DFT results

Within r2SCAN+D3(BJ)-ATM, the (11-20) facet of Y2LuScO6 (space group P-6m2, #187) (7.2 Å slab) is found to have a surface energy per unit area of 1.49 J/m².